Ta substituting for Al at the Σ9 (221)[1-10] symmetric tilt grain boundary in CsCl-type NiAl, 1.35 solute atoms per nm² / RPBE (remark: not checked against measurements; a lower structure may exist) / segregation energy relative to the equivalent site in bulk NiAl (negative if bound), most stable site: -0.64 eV